Formula & Symmetry & System & Theory & Theoretical band-gap energy [eV] \\
\hline
tetragonal ordered Zr₀.₂₅Ti₀.₇₅N & No. 139 & (100) facet, 4.3 Å thin film & HSE06 & 0.00 \\